First-principles data

formula & symmetry & case & method & remark & result \\
\hline
rhombohedral Al1 In2 O6 V1 & #146 & - & PBEsol & - & density of states N(E) averaged over approximately E$_{F}$ ± 0.4 eV 0.371 states/eV per atom; spin polarization near the Fermi level 97.03 %; maximum site-projected spin moment 1.562 μ_B \\
tetragonal Ga1 Ni2 Pt1 & #119 & Ga$_{Pt}$ (q = 0) center, supercell of 32 atoms & PBEsol & - & density of states N(E) averaged over approximately E$_{F}$ ± 0.4 eV 0.989 states/eV per atom \\
tetragonal Al4 Ba1 Ga3 & #123 & - & HSE12 & doubtful & density of states N(E) averaged over approximately E$_{F}$ ± 0.4 eV 0.200 states/eV per atom \\
trigonal Pt1 Sc6 Sn2 & #157 & v$_{Sc}$ (q = 0) center (14-fold site), supercell of 27 atoms & r2SCAN & - & density of states N(E) averaged over approximately E$_{F}$ ± 0.4 eV 1.064 states/eV per atom \\
Hf2Nb2CN3 & P4/mmm & Mo substituting for Hf (next to 6 N), 1 in 8 & PBEsol & - & density of states N(E) averaged over approximately E$_{F}$ ± 0.4 eV 0.367 states/eV per atom \\
TiCu7Al5 & C2 & - & HISS & - & density of states N(E) averaged over approximately E$_{F}$ ± 0.4 eV 0.234 states/eV per atom \\
orthorhombic Co1 Cu2 Ti1 & #69 & - & r2SCAN & - & density of states N(E) averaged over approximately E$_{F}$ ± 0.4 eV 0.411 states/eV per atom; polycrystalline shear modulus in the Voigt-Reuss-Hill approximation 67.95 GPa; E$_{VRH}$ 181.6 GPa; VRH Poisson's ratio 0.337; aggregate compressional wave velocity V$_{P}$ 5.823 km s⁻¹; polycrystalline transverse sound velocity 2.890 km s⁻¹ \\
triclinic C3 Nb2 Y2 & #2 & Nb$_{i}$ (q = 0) center, supercell of 35 atoms & PBEsol & - & density of states N(E) averaged over approximately E$_{F}$ ± 0.4 eV 0.473 states/eV per atom \\
Ni2CuTe4S2 & Cm & - & HISS+SOC & - & density of states N(E) averaged over approximately E$_{F}$ ± 0.4 eV 0.411 states/eV per atom \\
β-WB & - & - & PBEsol & - & density of states N(E) averaged over approximately E$_{F}$ ± 0.4 eV 0.386 states/eV per atom \\
rhombohedral Mo1 Nb4 S10 & #160 & v$_{Nb}$ (q = 0) center (site 3 of 4), supercell of 45 atoms & r²SCAN+D3(BJ)-ATM & - & density of states N(E) averaged over approximately E$_{F}$ ± 0.4 eV 0.471 states/eV per atom \\
V11Ir & C2/m & neutral V vacancy (site 4 of 5), 24-atom cell & r2SCAN & - & density of states N(E) averaged over approximately E$_{F}$ ± 0.4 eV 1.236 states/eV per atom \\
Nb2W2S5Se3 & P1 & - & HSE06 & - & density of states N(E) averaged over approximately E$_{F}$ ± 0.4 eV 0.284 states/eV per atom \\
Nb2Rh3Ni3 & Pmmm & - & PBEsol & - & density of states N(E) averaged over approximately E$_{F}$ ± 0.4 eV 0.625 states/eV per atom \\
tetragonal Mo1 Pt1 Rh1 & #107 & v$_{Pt}$ (q = 0) center, supercell of 27 atoms & r²SCAN+SOC & - & density of states N(E) averaged over approximately E$_{F}$ ± 0.4 eV 0.784 states/eV per atom \\
orthorhombic Ge2 Sb1 Sr5 & #69 & - & PBEsol & - & density of states N(E) averaged over approximately E$_{F}$ ± 0.4 eV 0.341 states/eV per atom \\
In5Al2N3As4 & R3m & Sn substituting for In (site 5 of 5), 1 in 15 & SG4 & - & density of states N(E) averaged over approximately E$_{F}$ ± 0.4 eV 0.084 states/eV per atom \\
cubic Cu1 Zn1 & #227 & - & optPBE-vdW & - & density of states N(E) averaged over approximately E$_{F}$ ± 0.4 eV 0.277 states/eV per atom \\
monoclinic Sb5 Ti10 Zn1 & #5 & - & HSE06 & doubtful: the average over energy may be far from the value at the Fermi level itself, and can even change the other way & density of states N(E) averaged over approximately E$_{F}$ ± 0.4 eV 0.575 states/eV per atom \\
ScRu4Sn6 & I-42m & - & TM & - & density of states N(E) averaged over approximately E$_{F}$ ± 0.4 eV 0.606 states/eV per atom \\
tetragonal Al7 Ba2 Ge1 & #115 & Si$_{Al}$ center (site 3 of 5), on 1 of 28 sublattice sites & r²SCAN+rVV10+SOC & - & density of states N(E) averaged over approximately E$_{F}$ ± 0.4 eV 0.251 states/eV per atom \\
hexagonal La1 Ni1 Sb1 & #194 & Pb$_{Sb}$ center, on 1 of 8 sublattice sites & LDA & - & density of states N(E) averaged over approximately E$_{F}$ ± 0.4 eV 0.635 states/eV per atom \\
orthorhombic ordered Cu$_{2}$Te$_{0.5}$Se$_{2.5}$ & #59 & Sb$_{Se}$ center (next to 4 Cu), on 1 of 20 sublattice sites & PBEsol & - & density of states N(E) averaged over approximately E$_{F}$ ± 0.4 eV 0.538 states/eV per atom \\
trigonal Hf1 N6 Ta5 & #164 & Sn$_{Hf}$ center, on 1 of 4 sublattice sites & PBEsol & - & density of states N(E) averaged over approximately E$_{F}$ ± 0.4 eV 0.308 states/eV per atom \\